First-principles data

Compound  Symmetry  Case  Theory  Remark  Result
NiCoAs  F-43m  Mn atom occupying a Co lattice site (Mn<sub>Co</sub>), on 1 of 8 sublattice sites  PBEsol+DMFT  -  largest screened d-shell local moment in the paramagnetic phase 0.819 μB; largest instantaneous d-shell moment m<sub>inst</sub> 2.254 μB
NaCl-type americium monophosphide  -  (001) face, 11.2 Å slab  MS-B86bl  -  E<sub>vac</sub> − E<sub>F</sub> 3.45 eV
Ga<sub>6</sub>P<sub>2</sub>AsSb<sub>3</sub>  P3m1  neutral Ga monovacancy (V<sub>Ga</sub>) (next to 3 As and 1 Sb), supercell size: 36 atoms  PBEsol  doubtful: the moment doesn't fit the electron count, so bands are partly filled on this k-mesh  calculated electronic gap between occupied and empty levels 0.000 eV
NiPt<sub>3</sub>Co<sub>2</sub>  P4/mmm  Fe atom occupying a Co lattice site (Fe<sub>Co</sub>) (site 1 of 3), 25% Fe doping  PBEsol  -  DOS within ~0.4 eV of E<sub>F</sub> 1.220 states/eV per atom; near-E<sub>F</sub> spin polarization -36.78 %; total magnetization of the cell 11.61 μB; largest on-site spin moment 2.882 μB
Mo2CSi  P-6m2  (11-20) surface, 5.9 Å film  MS-B86bl  doubtful: it includes the strain energy of another functional's geometry  surface energy per unit area 2.43 J m⁻²
Al<sub>3</sub>BP<sub>2</sub>As<sub>2</sub>  Pmm2  neutral B monovacancy (V<sub>B</sub>), supercell size: 72 atoms  HSE06  doubtful  total magnetization of the cell 0.473 μB; largest on-site spin moment 0.040 μB
NiGe4  P4/nbm  (101) surface, 7.6 Å film  PET-OMat-S (machine-learned potential)  -  surface energy per unit area 0.58 J m⁻²
Cd<sub>4</sub>Mg<sub>2</sub>S<sub>3</sub>Se<sub>3</sub>  P3m1  neutral Cd monovacancy (V<sub>Cd</sub>) (next to 4 Se), 48-atom supercell, referenced to the pure elements  PBEsol  -  ΔE<sub>f</sub> 3.52 eV